compound; symmetry; theory; lowest optical phonon at the zone centre (negative if imaginary) [cm⁻¹]
ZnCd3Se4; #160; SevenNet-0 (machine-learned potential); 29.20